Calculated properties

| Crystal | System | Method | Remark | Result |
|---|---|---|---|---|
| non-crystalline InGaZnO4 formed by cooling at 3 kelvin per picosecond | O atom (of a hydroxyl; neighbours In at 2.14 Å (which has 5 O), In at 2.25 Å (5 O); H at 0.979 Å; 0.98 Å from the defect) at interstitial H (charge +1; as a hydroxyl; nearest metals In at 2.6 Å, In at 2.6 Å, In at 2.6 Å, Zn at 2.7 Å and Zn at 3.0 Å), broadening of 1 eV, energy axis shifted so the ZnO peak matches experiment | r2SCAN with half a core hole | such values missed their lab check; a learned potential made the glass | X-ray absorption onset E_onset at the O K edge (0.25 Mb criterion) 532.68 eV; O K-edge absorption centroid position in the 528–548 eV window 539.82 eV; 1st peak energy in O K-XANES (of 3 peaks) 534.0 eV; energy of the 2nd of 3 peaks in the O K-edge XANES 539.1 eV; position of the 3rd of 3 oxygen K-edge X-ray absorption peaks 540.5 eV |
| a-InGaZnO (In:Ga:Zn = 1:4:1) | O atom (neighbours Ga at 1.92 Å (which has 4 O), Zn at 1.95 Å (4 O), Ga at 2.00 Å (5 O), Ga at 2.01 Å (4 O); 2.87 Å from the defect) at an O vacancy (charge 0; the missing O was bonded to 2 Ga; nearest metals Ga at 1.7 Å, Ga at 1.7 Å, Zn at 2.7 Å, Ga at 2.9 Å and Zn at 3.1 Å), broadening of 1 eV, energy axis shifted so the ZnO peak matches experiment | LAK with a full core hole on r2SCAN geometries | such values missed their lab check; a learned potential made the glass | X-ray absorption onset E_onset at the O K edge (0.25 Mb criterion) 532.69 eV; O K-edge absorption centroid position in the 528–548 eV window 539.06 eV; 1st peak energy in O K-XANES (of 2 peaks) 534.9 eV; energy of the 2nd of 2 peaks in the O K-edge XANES 539.4 eV |